Simulation summary

Crystal; Space group; Functional; Formation enthalpy [eV atom⁻¹]
Fe6GeTe3; P63/m; r2SCAN; 0.02